An O atom (bonded to H and C; donating an H bond to O) of intact adsorbed acetic acid on hydroxylated monoclinic HfO2(001), with 7.6 bridging OH per nm² (coverage 0.95 per nm²) was studied in PBEsol ΔSCF on r2SCAN+rVV10 geometries (remark: its lab check passed, but had no case like this; at best metastable, as a reacted form is lower), where its O 1s core-level binding energy (CLBE, from the surface's pre-adsorption vacuum level, aligned to one measured peak) equals 538.88 eV and its O 1s core-level shift with respect to the substrate line equals 3.48 eV.